First-principles data

* reaction Ir(hfac)(CO)2(g) + 1/2 BH3(g) → Ir(s) + 1/2 BH2OC(CF3)(CHC(CF3)(O))(g) + 1/2 Hhfac(g) + 2 CO(g), Hhfac: hexafluoroacetylacetone (enol), hfac: hexafluoroacetylacetonate: rev-vdW-DF2 (remark: this method missed its lab check, putting depositions too far uphill) reaction energy (electronic) 0.30 eV, free energy change of the reaction at 200 °C, 1 bar of each gas -0.83 eV, free energy change of the reaction at 300 °C, 1 bar of each gas -1.05 eV, free energy change of the reaction at 400 °C, 1 bar of each gas -1.27 eV